Calculated properties

When ordered PdGe0.5Si0.5 in Pmn2_1, no. 31 is calculated with PET-OMat-S (machine-learned potential), the G_VRH is 45.15 GPa, the Young's modulus (Voigt–Reuss–Hill average) is 121.8 GPa and the frequency of the highest optical mode at Γ in the computed cell is 347.7 1/cm.
When GaInNAs in P3m1, no. 156 is calculated with MACE-MPA-0 (machine-learned potential), the ΔHf is -0.1 eV atom⁻¹.
When ordered AlSb0.5As0.5 in P-4m2, no. 115 (1 + 1 superlattice) is calculated with DFT-PBE, the vt (polycrystal) is 2.932 km s⁻¹ and the Debye temperature derived from elastic moduli is 324.1 K.
When ZrBr4 in P2/c, no. 13 is calculated with PET-OMAD-S+D3(BJ) (machine-learned potential), the mean atomic volume is 29 Å3/atom.
We ran DFT-PBEsol on Sc2CsCAs in P4mm, no. 99 and found that its mean atomic volume is 29 Å3/atom.
When ordered NiGe0.25Si0.75 in Pm, no. 6 is calculated with DFT-PBEsol, the lattice parameter a is 5.175 angstrom, the unit-cell parameter b is 3.361 angstrom, the lattice parameter c is 5.578 angstrom, the crystallographic density Dx is 6.704 g/cm³, the ⟨dNN⟩ is 2.278 angstrom and the lattice parameter β (conventional cell) is 90.07 deg.
When Al2Cr2MoNbC2 in P3m1, no. 156 (1 + 1 superlattice) is calculated with DFT-PBE, the DOS within ~0.4 eV of EF is 0.664 states/eV per atom.
When an ultrathin sheet of WS2 is calculated with PBEsol0, the valence band maximum below the vacuum level is 6.4 eV.
When NaBiSe2 in P3m1 is calculated with DFT-r2SCAN, the hole effective mass mh* harmonically averaged over directions is 0.287 mₑ.
When TaNbCN in Pmm2 (2 + 2 superlattice) is calculated with DFT-r2SCAN, the DOS within ~0.4 eV of EF is 0.474 states/eV per atom.
When ordered Hf0.5Ti0.5TaN2 in P2/m, no. 10 is calculated with SevenNet-0 (machine-learned potential), the Debye temperature derived from elastic moduli is 398.4 K.
We ran DFT (LDA) on an ultrathin sheet of SiSSe (two layers, turned 180°, Se over Se) (remark: doubtful) and found that its valence band maximum below the vacuum level is 6.0 eV.